When a vacancy of Al in α-Al2O3 (R-3c) (charge 0, spin 3/2, about C3 symmetry, nucleus: Al with 6 O at 1.86 to 1.97 Å, 3.0 Å from the atom with the most spin, mean of 3 alike) is calculated with r²SCAN on HSE06 geometries (remark: the ground state is unsure), the aluminum-27 nuclear quadrupole coupling eQV_zz/h is 1.32 MHz and the spin-up minus spin-down electron count in the atom's Voronoi cell is -0.002 electrons.